We ran PBEsol ΔSCF on r2SCAN+rVV10 geometries on a surface Mo atom (bonded to O and 10 Mo, and to Cl of the adsorbate; 1.1 Å below the adsorbate-free surface's top heavy atom; one of 4 alike) beside reacted Cl2 (split into 2 × Cl (on Mo)) on Mo(110), with half a layer of O in threefold hollows (2×1) (coverage 0.89 per nm²) (remark: other products may be lower) and found that its Mo 3d5/2 core-level binding energy relative to EF (calibrated against one experimental peak) is 228.04 eV and its Mo 3d5/2 core-level shift with respect to the substrate line is 0.14 eV.